Calculated properties

At the LDA+U level, AlBi2FeO6 (No. 146) shows a largest spin moment on one atom of 4.218 μB.

According to PBE+D3(BJ), a 2D sheet of NiS5Ta2 (No. 63) (1 ML) has a work function of 5.48 eV.